Computed values

(112̄0) Al₂AsIn₃N₄ surface (R3m, #160), 7.0 Å slab | HSE06 | ionization potential: 5.2 eV
(100) beta-Cu₄Ti surface, 4.5 Å slab | HSE06 | work function: 4.4 eV
Fe₄GeSiZr (Cmmm, #65) | r2SCAN | density of states within about 0.4 eV of the Fermi level: 0.652 states/eV per atom | spin polarisation near the Fermi level: -26.37 % | largest spin moment on one atom: 2.616 μB
Ga8PAs7 (I-42m), In substituting for Ga (next to 3 As and 1 P), 1 in 16 | DD-r²SCANH+SOC | calculated widest gap near the Fermi level: 1.337 eV | calculated gap between filled and empty levels: 1.337 eV